Q: What does r2SCAN+rVV10 give for one Ne atom on free-standing graphene with a four-atom hole (one C and its three neighbours) (bound by physisorption)?
A: The distance from the sheet's mid-plane is 2.46 Å, the lateral distance from the defect's centre is 0.01 Å, the Bader charge of Ne is -0.01 e, the shortest distance from the guest Ne to the sheet's C is 3.33 Å, the largest displacement of an atom of the sheet is 0.00 Å and the net spin moment is 1 μB.

Q: What does DD-PBE0 on HSE06 geometries give for a nickel substitutional on zirconium (NiZr) in monoclinic ZrO₂ (P2₁/c, #14) (charge 0, spin 1, about C1 symmetry, nucleus: O with 1 Ni at 2.18 Å and 2 Zr at 2.25 to 2.28 Å, 2.18 Å from the atom with the most spin) (remark: a lower, rearranged state exists)?
A: The isotropic ¹⁷O hyperfine coupling a is -44.0 MHz, the axial ¹⁷O hyperfine coupling b (A∥ = a + 2b) is -62.6 MHz, the quadrupole coupling eQVzz/h of ¹⁷O is -14.8 MHz and the net spin on the atom (in its Voronoi cell) is 0.951 electrons.